First-principles data

At the LDA level, a neutral Sn-on-Si antisite in SnSiO4 (space group Cmmm) (24-atom cell) shows a calculated largest spacing between adjacent energy levels near the Fermi level of 2.314 eV and a calculated gap between the highest occupied and lowest unoccupied levels of 2.314 eV.
According to LDA, the (11-20) surface of ScInO3 (space group R3c) (5.4 Å film) has an average nearest-neighbor distance of 2.025 angstrom, a separation of the film's two opposite outermost atomic planes of 4.518 angstrom and a shortest interatomic distance of 1.977 angstrom.
According to GGA-PBE, the (110) surface of Ru-Co-Ga-Al compound RuCoGaAl (space group P4mm) (slab thickness = 8.4 Å) has a specific surface energy of 1.89 J m-2.
According to GGA-PBE, neutral copper on the bismuth site (Cu_Bi) in Bi-Cu compound BiCu (space group P6₃/mmc) (32-atom supercell, Bi-rich conditions) (remark: doubtful) has a ΔEf of 0.64 eV.